{"compound": "NiTaAs2", "space_group": "P6_3/mmc", "method": "DFT-r2SCAN", "density [g/cm3]": 10.28, "decomposition energy (negative if stable) [meV atom⁻¹]": 23, "crystal binding energy relative to isolated atoms [eV/atom]": 5.04, "Fermi-level density of states [per eV per atom]": 0.43}